MS-PBEl gives intermetallic BaCaHgBi₂ in Cmc2₁, #36 (remark: doubtful: it includes the strain energy of another functional's geometry) a formation energy of -0.8 eV per atom.
vdW-DF-cx gives intermetallic Hf₂Au₂In in P4₂/mnm, #136 (remark: doubtful: it includes the strain energy of another functional's geometry) a formation energy of -0.5 eV per atom.
optB88-vdW predicts that Hf4CuGa in P4/mcc (remark: doubtful: it includes the strain energy of another functional's geometry) has a formation energy of -0.3 eV per atom.
r²SCAN predicts that In3PSb2 in Cm has a formation energy of -0.2 eV per atom.
BEEF-vdW gives intermetallic Ca₂Nb₄Ir₃Pt in Amm2, #38 a formation energy of -0.4 eV per atom.
r²SCAN predicts that the manganese cobalt oxide Mn₂CoO₆ in C2/m, #12 (remark: not the ground state; doubtful: it includes the strain energy of another functional's geometry) has a formation energy of -1.6 eV per atom.
PBEsol gives Sc2ZrNiCu2AlGa2 in Amm2 a formation energy of -0.6 eV per atom.
r²SCAN predicts that Zn₃STeSe in Cc, #9 has a formation energy of -0.8 eV per atom.
PBEsol+D3 gives In2BP3 in I-4m2 (remark: doubtful: it includes the strain energy of another functional's geometry) a formation energy of 0.0 eV per atom.
r²SCAN gives Cd2Sn2AsP3 in Fmm2 a formation energy of -0.2 eV per atom.
MACE-MPA-0+D3(BJ) (machine-learned potential) gives Al2InSi3C3N3 in P31m a formation energy of -0.7 eV per atom.
HSE06 predicts that YRh4Ge2 in P42/mnm (remark: doubtful: it includes the strain energy of another functional's geometry) has a formation energy of -0.9 eV per atom.
r2SCAN+SOC gives Y₂Se₂Te in Immm, #71 a formation energy of -2.0 eV per atom.
PBEsol predicts that BaFeO₆I in P312, #149 (remark: not the ground state) has a formation energy of -1.4 eV per atom.
PBEsol predicts that intermetallic Hf₄Ag₃AuCu₁₆ in P-43m, #215 has a formation energy of -0.2 eV per atom.
PET-OMat-S (machine-learned potential) gives the hafnium titanium rhodium silicide Hf₃TiRh₄Si₄ in Pm, #6 a formation energy of -1.1 eV per atom.
r²SCAN gives Lu₂Cu₂Co₂AsP₃ in C2, #5 a formation energy of -0.7 eV per atom.
vdW-DF2 predicts that Si₈P₇N in Cm, #8 has a formation energy of -0.1 eV per atom.
TPSS predicts that diindium trisulfide (In₂S₃) in Cc, #9 has a formation energy of -0.6 eV per atom. When In2S3 (I41/amd) is measured, the formation enthalpy is -355.8 kJ/mol, or -0.7375 eV/atom (298 K).
SevenNet-l3i5 (machine-learned potential) gives UO3 in P212121 a formation energy of -3.0 eV per atom. As measured, UO3 (phase not stated) has a formation enthalpy of -294 kcal/mol (298 K).
LDA gives Ba₂H₃I in P-3m1, #164 (remark: doubtful: it includes the strain energy of another functional's geometry) a formation energy of -1.2 eV per atom.
PBEsol gives the silver gold tin antimonide Ag₃AuSn₄Sb₄ in Pc, #7 a formation energy of 0.0 eV per atom.
r²SCAN predicts that intermetallic CaAu₂Al in R-3m, #166 has a formation energy of -0.7 eV per atom.
HSE06 predicts that intermetallic BaAu₂InBi in I-4m2, #119 (remark: doubtful: it includes the strain energy of another functional's geometry) has a formation energy of -0.5 eV per atom.
SevenNet-l3i5 (machine-learned potential) gives V4Co4SiGe3 in P-43m a formation energy of -0.3 eV per atom.
PBEsol predicts that TiMnFeAl in F-43m has a formation energy of -0.4 eV per atom.
PBEsol gives Sc6Cu5Zn in Cmmm a formation energy of -0.3 eV per atom.
r2SCAN+SOC predicts that the titanium iridium germanide Ti₂IrGe₂ in C2/m, #12 (remark: doubtful: it includes the strain energy of another functional's geometry) has a formation energy of -0.6 eV per atom.
r2SCAN+D3(BJ) gives a 2D sheet of HfZrS₃Te in Pm, #6 (1L) a formation energy of -1.6 eV per atom.
HSE06 gives ordered Ta₀.₅Nb₀.₅W in F-43m, #216 a formation energy of -0.1 eV per atom.
TM predicts that intermetallic MnFe₃ in P6₃/mmc, #194 (remark: doubtful: it includes the strain energy of another functional's geometry) has a formation energy of 0.3 eV per atom.
rev-vdW-DF2 gives H₆SeSBr₂ in R3m, #160 (remark: doubtful: it relaxed to a cell whose proportions differ from the given one's by over 8%) a formation energy of -0.2 eV per atom.